Simulation summary

With a photovoltaic cell's simulation (drift-diffusion, with HSE06's gap and AMSET on r2SCAN's bands), we obtain for magnesium indium selenide [I-4, No. 82] (light: 520, lifetime: 1, gap: HSE06, bands: semilocal) an optical-to-electrical conversion efficiency under 520 nm laser irradiation of 58.8 %, a PV cell open circuit voltage under laser light (λ = 520 nm) of 1.76 V, a J_sc/P_in (520 nm laser) of 388 mA/W and a FF under 520 nm laser irradiation of 86 %.

Calculations on HfO4W [P2_1/c, No. 14] with r2SCAN yield an E_form of -2.93 eV per atom.

Calculations on B4Ga2LaNb3 [P2/c, No. 13] with r2SCAN yield an E_form of -0.79 eV per atom.

Calculations on Co2O5P [I4_1/amd, No. 141] with r2SCAN+U yield a density of 4.38 g/cm^3 and a DOS at E_F of 0.116 per eV per atom.